Calculated properties

Crystal; Space group; experiment; Theory; Poisson's ratio νH in the Hill approximation; Longitudinal sound speed in the polycrystalline material [km/s]; Polycrystalline transverse sound velocity [km/s]; Elastic Debye temperature θD [K]
B1 ZrC; -; Poisson's ratio = 0.2 (face-centred cubic), longitudinal speed of sound = 8.24 km/s (298 K), Debye temperature = 617 K (NaCl type, 298 K, diffraction, X-ray Debye-Waller factors); HSE06; 0.195; 8.514; 5.242; 734.2
CrFeGe₂; Fm-3m, #225; -; MACE-MPA-0 (machine-learned potential); 0.409; 3.491; 1.371; 197.0